Calculated properties

monoclinic HfO2, Cu_i-Ca_Hf, charge 0, spin 1/2, about C1 symmetry, nucleus: Hf with 7 O at 2.00 to 2.27 Å, 3.74 Å from the atom with the most spin; r²SCAN on HSE06 geometries; Voronoi spin population of the atom 0.003 electrons
4H-SiC (space group P63mc), B on C's site next to Ge on Si's site, 4H polytype, charge 0, spin 1/2, on the hexagonal site of Si and the quasi-cubic site of C, about C1 symmetry, nucleus: Si with 3 C at 1.89 to 1.90 Å and 1 B at 1.91 Å, 1.91 Å from the atom with the most spin, mean of 2 alike; PBEsol on HSE06 geometries; Voronoi spin population of the atom 0.005 electrons